Task: estimate the r²SCAN+D3(BJ)-ATM result for Ag2ZnSiO4 (I-42m) (remark: without LO-TO splitting).
Answer: top zone-centre optical mode 884 cm⁻¹

Task: estimate the PBEsol result for orthorhombic LiSiNO (Pmmn, #59) (remark: without LO-TO splitting).
Answer: top zone-centre optical mode 832 cm⁻¹

Task: estimate the HSE06 result for B2 PdCu (Pm-3m) (-1.5% biaxial strain in the (111) plane, other dimensions held) (remark: without LO-TO splitting).
Answer: top zone-centre optical mode 227 cm⁻¹

Q: What does BLYP give for HfSeH2 (R3m) (-1.5% biaxial strain in the (0001) plane) (remark: without LO-TO splitting)?
A: The top zone-centre optical mode is 1390 cm⁻¹.

Task: estimate the BEEF-vdW result for rhombohedral In4GaP2Sb3 (R3m, #160) (remark: without LO-TO splitting).
Answer: top zone-centre optical mode 314 cm⁻¹

Task: estimate the MACE-MPA-0 (machine-learned potential) result for rhombohedral Cd4SSeTe2 (R3m, #160) (remark: without LO-TO splitting).
Answer: top zone-centre optical mode 246 cm⁻¹

Task: estimate the HSE06 result for tetragonal Nb7Au (P4/mmm, #123) (remark: without LO-TO splitting).
Answer: top zone-centre optical mode 248 cm⁻¹

Q: What does PET-MAD-S 1.6 (machine-learned potential) give for NiAs-type TiS (-3.6% uniaxial deformation along [1-100]) (remark: without LO-TO splitting)?
A: The top zone-centre optical mode is 337 cm⁻¹.

Task: estimate the r²SCAN result for rhombohedral AuAlF6 (R-3, #148) (constrained to the CuAlF6 lattice) (remark: doubtful: the cells may be in different spin or electronic states, so their differences needn't come from the stated change; without LO-TO splitting).
Answer: top zone-centre optical mode 621 cm⁻¹

Task: estimate the PBEsol result for monoclinic Mg2GaAl2 (P2/m, #10) (remark: without LO-TO splitting).
Answer: top zone-centre optical mode 330 cm⁻¹

Q: What does SevenNet-0 (machine-learned potential) give for tetragonal Lu4N3 (I4/mmm, #139) (remark: without LO-TO splitting)?
A: The top zone-centre optical mode is 416 cm⁻¹.

Task: estimate the PET-OMat-S (machine-learned potential) result for In3GaSb4 (R3m) (remark: without LO-TO splitting).
Answer: top zone-centre optical mode 191 cm⁻¹

Q: What does MACE-MPA-0 (machine-learned potential) give for monoclinic Ba2Bi2O2Te3 (C2/m, #12) (remark: without LO-TO splitting)?
A: The top zone-centre optical mode is 511 cm⁻¹.

Task: estimate the PBEsol result for monoclinic SrV2O6 (C2/m, #12) (4 GPa) (remark: without LO-TO splitting).
Answer: top zone-centre optical mode 908 cm⁻¹

Q: What does HSE06 give for Sr3InO (Pm-3m) (-2% biaxial strain in the (001) plane) (remark: without LO-TO splitting)?
A: The top zone-centre optical mode is 245 cm⁻¹.

Task: estimate the SevenNet-0 (machine-learned potential) result for rhombohedral Mn5Si (R32, #155) (remark: without LO-TO splitting).
Answer: top zone-centre optical mode 267 cm⁻¹

Q: What does r²SCAN give for RbKZrF6 (P312) (remark: without LO-TO splitting)?
A: The top zone-centre optical mode is 567 cm⁻¹.

Q: What does r²SCAN give for AuBiAs (P3m1) (remark: without LO-TO splitting)?
A: The top zone-centre optical mode is 140 cm⁻¹.

Task: estimate the PBEsol result for Al3NPAs (P3m1) (+1% uniaxial strain along [1-100]) (remark: without LO-TO splitting).
Answer: top zone-centre optical mode 681 cm⁻¹

Task: estimate the rVV10 result for GeTiS2Se2 (P3m1) (remark: without LO-TO splitting).
Answer: top zone-centre optical mode 337 cm⁻¹

Q: What does r²SCAN+D4 give for tetragonal CdSiN2 (I-42d, #122) (remark: without LO-TO splitting)?
A: The top zone-centre optical mode is 929 cm⁻¹.

Q: What does PBEsol give for orthorhombic W2AlNi (Pmm2, #25) (remark: without LO-TO splitting)?
A: The top zone-centre optical mode is 366 cm⁻¹.

Task: estimate the MACE-MPA-0 (machine-learned potential) result for monoclinic Cd2Si2P3As (C2, #5) (remark: without LO-TO splitting).
Answer: top zone-centre optical mode 425 cm⁻¹

Q: What does PBEsol give for tetragonal TaVRu2 (P4/mmm, #123) (remark: without LO-TO splitting)?
A: The top zone-centre optical mode is 248 cm⁻¹.